At the optB88-vdW//rev-vdW-DF2 level, the reaction CH3CH(CH3)OH* → CH3CH(CH2)OH* + H* on Ru(0001) precovered with 2.9 tmm per nm² (1.02 nm² cell, tmm: trimethylenemethane) (remark: the same calculation in rev-vdW-DF2 missed its lab check on clean surfaces' barriers) shows an activation barrier from the adsorbed reactant of 1.48 eV and an energy of the transition state relative to the gas-phase reactant of 1.02 eV.
At the r2SCAN+rVV10//rev-vdW-DF2 level, the reaction SiH3CH3* → SiH2CH3* + H* on Si-terminated CoSi2(111) precovered with 16.1 Si per nm² (1.12 nm² cell) (remark: the same calculation in rev-vdW-DF2 missed its lab check on clean surfaces' barriers) shows an activation barrier from the adsorbed reactant of 0.52 eV, a reverse activation barrier from the separately adsorbed products of 1.67 eV and an energy of the transition state relative to the gas-phase reactant of 0.26 eV.
According to r2SCAN+rVV10//rev-vdW-DF2, the reaction cyclo[CH(SiI₂)CHCHCHCH]* → cyclo[CH(SiI)CHCHCHCH]* + I* on Si-terminated C49-TiSi₂(021) (axes a < c < b) (remark: the same calculation in rev-vdW-DF2 missed its lab check) has an activation barrier from the adsorbed reactant of 0.06 eV.
At the r2SCAN+rVV10//rev-vdW-DF2 level, the reaction AlH(N(CH3)2)* → Al(N(CH3)2)* + H* on Al/Cu-terminated η2-CuAl(001) (axes b < c < a) (remark: the same calculation in rev-vdW-DF2 missed its lab check) shows an activation barrier from the adsorbed reactant of 0.82 eV.
At the r2SCAN+rVV10//rev-vdW-DF2 level, splitting of chemisorbed MoOI₃ into adsorbed MoI₃ and an oxygen adatom on Si-terminated Mo₅Si₃(110) (remark: the same calculation in rev-vdW-DF2 missed its lab check) shows an activation barrier from the adsorbed reactant of 0.18 eV.
According to rev-vdW-DF2, CH₃O* → HCHO* + H* over the clean Al-terminated D023-ZrAl₃(110) surface (remark: this method missed its lab check) has an activation barrier from the adsorbed reactant of 1.99 eV.
According to RPBE//rev-vdW-DF2, *Al(CH₃)Cl₂ → *Al(CH₃)Cl + *Cl over Rh(100) has an activation barrier from the adsorbed reactant of 0.13 eV and an energy of the transition state relative to the gas-phase reactant of -0.96 eV.
According to RPBE//rev-vdW-DF2, the MoO₂Br₂* → MoO₂Br* + Br* step on Si-terminated t-MoSi₂(112) at a N(CH₃)₂ precoverage of 4.0 nm⁻² (lateral cell area: 1.24 nm²) (remark: the surface itself rearranges; the saddle has no imaginary mode on a rigid slab; the reactant is unbound in this method, so this means little) has an activation barrier from the adsorbed reactant of 0.29 eV.
At the RPBE//rev-vdW-DF2 level, the reaction Al(N(CH3)2)2(EtCp)* → Al(N(CH3)2)(EtCp)* + N(CH3)2* on Al-terminated NiAl(100) (remark: an adsorbate's ring lies on the surface, and has nearly left its metal) shows an activation barrier from the adsorbed reactant of 0.76 eV.
According to rev-vdW-DF2, Cl loss from adsorbed RhCl(CO)₂ to give Rh(CO)₂* and Cl* on the Al/Rh termination of RhAl(110) after preadsorption of 11.9 H atoms nm⁻² (lateral cell area: 1.01 nm²) (remark: this method missed its lab check on clean surfaces' barriers; the barrier may be too high, as the path starts above the reactants' lowest state; the saddle has no imaginary mode on a rigid slab) has an activation barrier from the adsorbed reactant of 0.63 eV and an energy of the transition state relative to the gas-phase reactant of -2.37 eV.
At the RPBE//rev-vdW-DF2 level, HfF₄* → HfF₃* + F* on Si-terminated HfSi(210) (b < c < a) shows an activation barrier from the adsorbed reactant of 0.47 eV and an energy of the transition state relative to the gas-phase reactant of -0.59 eV.
At the r2SCAN+rVV10//rev-vdW-DF2 level, W(CO)₄(a) → W(CO)₃(a) + CO(a) on the tungsten (110) surface (remark: the same calculation in rev-vdW-DF2 missed its lab check; a ligand is bound by another atom than usual) shows an activation barrier from the adsorbed reactant of 1.05 eV.
At the r2SCAN+rVV10//rev-vdW-DF2 level, the reaction Mo((CH3)3CN)2(N(CH3)2)2* → Mo((CH3)3CN)(N(CH3)2)2* + (CH3)3CN* on Mo(321) precovered with 3.0 N(CH3)2 per nm² (lateral cell area: 1.67 nm²) (remark: the same calculation in rev-vdW-DF2 missed its lab check on clean surfaces' barriers; the program warned about an electronic state; an adsorbed state may be short-lived; the saddle has no imaginary mode on a rigid slab) shows an activation barrier from the adsorbed reactant of 0.65 eV.
At the optB88-vdW//rev-vdW-DF2 level, the reaction SiH3N(CH3)2* → SiH2N(CH3)2* + H* on Si-terminated Mo3Si(110) precovered with 8.9 Cl per nm² (1.35 nm² cell) (remark: the same calculation in rev-vdW-DF2 missed its lab check on clean surfaces' barriers; the layer rearranges into a higher form than its reference, and a lower one may exist) shows an activation barrier from the adsorbed reactant of 1.84 eV and an energy of the transition state relative to the gas-phase reactant of 1.30 eV.
At the RPBE//rev-vdW-DF2 level, the dissociation of adsorbed IrH(CO)₄ into adsorbed Ir(CO)₄ and H on O-precovered Ir(111) (7.8 O atoms per nm²) (lateral cell area: 1.03 nm²) (remark: the layer rearranges into a higher form than its reference, and a lower one may exist; an adsorbed state may be short-lived; the reactant is unbound in this method, so this means little) shows an activation barrier from the adsorbed reactant of 0.03 eV.
At the optB88-vdW//rev-vdW-DF2 level, the reaction Al(CH3CH(CH2)CH3)2* → Al(CH3CH(CH2)CH3)* + CH3CH(CH2)CH3* on Al/Cu-terminated θ-CuAl2(101) (remark: the same calculation in rev-vdW-DF2 missed its lab check) shows an activation barrier from the adsorbed reactant of 0.59 eV.
According to rev-vdW-DF2, cyclo[CH(SiH₂)CHCHCHCH]* ⟶ (Cp)* + SiH₂* on Ti₅Si₃(0001) with mixed Si/Ti termination (remark: this method missed its lab check; the program warned about an electronic state) has an activation barrier from the adsorbed reactant of 0.34 eV.
According to r2SCAN+rVV10//rev-vdW-DF2, the reaction Ru(tmm)(CO)3* → Ru(tmm)(CO)2* + CO* on Al-terminated RuAl(100) precovered with 1.9 tmm per nm² (1.61 nm² cell, tmm: trimethylenemethane) (remark: the same calculation in rev-vdW-DF2 missed its lab check on clean surfaces' barriers) has an activation barrier from the adsorbed reactant of 0.31 eV and an energy of the transition state relative to the gas-phase reactant of -1.37 eV.
At the r2SCAN+rVV10//rev-vdW-DF2 level, the splitting of surface-bound SiClCH₂CHCH₂ into surface-bound SiCH₂CHCH₂ and one chlorine adatom on the nickel/silicon-terminated (010) face of NiSi (b the shortest axis, c the longest) (remark: the same calculation in rev-vdW-DF2 missed its lab check) shows an activation barrier from the adsorbed reactant of 0.30 eV.
According to rev-vdW-DF2, the reaction Ni(CH2CHCH2)(Cp)* → Ni(CH2CHCH2)* + (Cp)* on Ni-terminated δ-Ni2Si(100) (axes b < a < c) precovered with 4.8 I per nm² (lateral cell area: 1.05 nm²) (remark: this method missed its lab check on clean surfaces' barriers; the layer rearranges into a higher form than its reference, and a lower one may exist) has an activation barrier from the adsorbed reactant of 0.90 eV and an energy of the transition state relative to the gas-phase reactant of 0.06 eV.
According to optB88-vdW//rev-vdW-DF2, the reaction HfF2* → HfF* + F* on Hf/N-terminated HfN(100) (remark: the same calculation in rev-vdW-DF2 missed its lab check) has an activation barrier from the adsorbed reactant of 1.73 eV.
According to rev-vdW-DF2, SiH(CH₃)₃(a) → SiH(CH₃)₂(a) + CH₃(a) on the platinum (111) surface (remark: this method missed its lab check; it probably has a faster way to split) has an activation barrier from the adsorbed reactant of 0.92 eV and an energy of the transition state relative to the gas-phase reactant of 0.40 eV.
According to RPBE//rev-vdW-DF2, the reaction Co(CO)3(NO)* → Co(CO)2(NO)* + CO* on Co/Si-terminated CoSi(100) precovered with 6.8 Cl per nm² (1.17 nm² cell) (remark: the surface itself rearranges; a bond is so stretched that an adsorbate may be little more than its pieces; the layer rearranges into a higher form than its reference, and a lower one may exist; the reactant is unbound in this method, so this means little) has an activation barrier from the adsorbed reactant of 1.06 eV.
At the RPBE//rev-vdW-DF2 level, splitting of chemisorbed AlCl₂I into adsorbed AlCl₂ and an iodine adatom on Al-terminated Ni₂Al₃(101̄1) shows an activation barrier from the adsorbed reactant of 0.27 eV and an energy of the transition state relative to the gas-phase reactant of -1.62 eV.
According to r2SCAN+rVV10//rev-vdW-DF2, the reaction Sc(CH3NC(CH3)NCH2)Cp2* → ScCp2* + CH3NC(CH3)NCH2* on Sc/Si-terminated ScSi(010) (axes c < a < b) (remark: the same calculation in rev-vdW-DF2 missed its lab check; an adsorbate's ring lies on the surface, and has nearly left its metal; only an estimate, as no saddle converged) has an activation barrier from the adsorbed reactant of 1.04 eV.
At the r2SCAN+rVV10//rev-vdW-DF2 level, the reaction IrCl(CO)3* → IrCl(CO)2* + CO* on Si-terminated IrSi(011) (axes b < a < c) precovered with 7.6 Si per nm² (lateral cell area: 1.57 nm²) (remark: the same calculation in rev-vdW-DF2 missed its lab check on clean surfaces' barriers; an adsorbed state may be short-lived; it may split as it lands; only an estimate, as no saddle converged) shows an activation barrier from the adsorbed reactant of 0.76 eV.
According to r2SCAN+rVV10//rev-vdW-DF2, the reaction AlH3(N(CH3)3)* → AlH3* + N(CH3)3* on Al-terminated Al3Ti(110) precovered with 6.4 I per nm² (lateral cell area: 1.4 nm²) (remark: the same calculation in rev-vdW-DF2 missed its lab check on clean surfaces' barriers; an adsorbed state may be short-lived; the layer has a lower arrangement that the search missed; only an estimate, as no saddle converged) has an activation barrier from the adsorbed reactant of 1.03 eV.
According to rev-vdW-DF2, *SiH₃CH₃ decomposition to *CH₃ + *SiH₃ over the Si-terminated (101̄2) facet of NbSi₂ already covered by 6.5 Br adatoms per nm² (lateral cell area: 1.53 nm²) (remark: this method missed its lab check on clean surfaces' barriers; the surface itself rearranges; an adsorbed state may be short-lived; the layer rearranges into a higher form than its reference, and a lower one may exist) has an activation barrier from the adsorbed reactant of 1.73 eV.
According to r2SCAN+rVV10//rev-vdW-DF2, the elementary step Si₂Cl₆* → SiCl₂SiCl₃* + Cl* on the Si termination of TaSi₂(101̄2) at 5.2 nm⁻² I precoverage (lateral cell area: 1.53 nm²) (remark: the same calculation in rev-vdW-DF2 missed its lab check on clean surfaces' barriers; the saddle has no imaginary mode on a rigid slab) has an activation barrier from the adsorbed reactant of 1.68 eV and an energy of the transition state relative to the gas-phase reactant of 1.08 eV.
According to rev-vdW-DF2, the reaction Ta((CH3)3CN)(HN(CH3)2)(N(CH3)2)(NH2)* → Ta((CH3)3CN)(N(CH3)2)(NH2)* + HN(CH3)2* on N-terminated ε-TaN(10-11) (remark: this method missed its lab check) has an activation barrier from the adsorbed reactant of 0.62 eV.
According to r2SCAN+rVV10//rev-vdW-DF2, Mo(NH₃)(CO)₄* → Mo(CO)₄* + NH₃* on the Mo/N-terminated β-Mo₂N(001) surface (remark: the same calculation in rev-vdW-DF2 missed its lab check; only an estimate, as no saddle converged) has an activation barrier from the adsorbed reactant of 0.58 eV.